Crystal & Case & Functional & Remark & ¹¹⁵In NMR quadrupolar coupling parameter C_Q [MHz] & Asymmetry ηQ of the quadrupole coupling tensor \\
\hline
amorphous InGaZnO4 & In atom (bonded to 4 O; 3.28 Å from the defect) at an O vacancy holding one H (charge -1; as H on metal; the missing O was bonded to 2 Ga and 1 Zn; nearest metals Zn at 1.6 Å, Ga at 1.8 Å, Ga at 1.9 Å, Zn at 3.2 Å and In at 3.3 Å) & r²SCAN & such values missed their lab check, which had only other elements; a learned potential made the glass; it may ionize in a larger cell; metals trap two of the electrons, and in HSE06 such forms are almost never as stable as charge +1 & -223 & 0.83 \\